## RbPaSnS4 (space group Imma)
r2SCAN+rVV10 results
closest Pa–S contact distance: 2.57 Å
closest Sn–S contact distance: 2.85 Å
closest Rb–S contact distance: 3.13 Å

## LiCo8O16 (space group No. 1)
r2SCAN+U results
closest Co–O contact distance: 1.84 Å
closest Li–O contact distance: 2.09 Å